Simulation summary

formula, system, method, remark, "E_bind(F) (isolated-atom reference, exothermic positive, E_F = E_CBM of 4H-SiC) [eV]"
O vacancy with added F near the interface of SiO2 on the polar faces of 4H-SiC, "depth 2.6 Å in a-SiO2 from interface 1, on Si-face 4H-SiC (0001)", HISS, one site in one model; the passivant doesn't stay bonded at the defect; not checked against measurements, 5.69